When an In atom (with a share of the trapped electrons; neighbours O at 2.15, 2.20, 2.21 and 2.29 Å; nearest metal In at 2.78 Å; 3.07 Å from the defect) at interstitial H (charge -1; as a hydroxyl; nearest metals In at 2.5 Å, In at 2.6 Å, In at 2.7 Å, In at 2.9 Å and In at 3.0 Å) in In2O3 in the amorphous state is calculated with r²SCAN (remark: not checked against measurements; a learned potential made the glass; it may ionize in a larger cell; metals trap two of the electrons, and in HSE06 such forms are almost never as stable as charge +1; without the cell's charged background, about 0.2 eV higher per unit of positive charge; with the core hole its sign may differ), the In 1s binding energy shift without final-state effects, relative to the In average in the defect-free film is 0.34 eV and the initial-state In 1s core-level binding energy shift relative to the same atom in the defect-free structure is 0.10 eV.
When an In atom (bonded to 6 O; to 5 O without the defect; 3.61 Å from the defect) at an O vacancy (charge +2; the missing O was bonded to 3 In and 1 Zn; nearest metals Zn at 1.3 Å, In at 2.3 Å, In at 2.4 Å, In at 2.9 Å and Zn at 3.2 Å) in amorphous indium zinc oxide with an atomic In:Zn ratio of 5:1 is calculated with r²SCAN (remark: not checked against measurements; a learned potential made the glass; includes a lasting rearrangement of the glass; without the cell's charged background, about 0.2 eV higher per unit of positive charge; with the core hole its sign may differ), the In 1s binding energy shift without final-state effects, relative to the In average in the defect-free film is 0.41 eV and the initial-state In 1s core-level binding energy shift relative to the same atom in the defect-free structure is 0.11 eV.